DFT results

compound; case; method; remark; shortest bond length W-W [Å]; longest bond length W-W [Å]; bond length W-C (to the adsorbate) [Å]
bare W(110) surface; "surface W atom (bonded to 10 W, and to C of the adsorbate; 0.1 Å above the adsorbate-free surface's top heavy atom; one of 2 alike) beside intact adsorbed hexafluorobutadiene, coverage 0.88 per nm²"; r2SCAN+rVV10; at best metastable, as a reacted form is lower; 2.69; 3.18; 2.19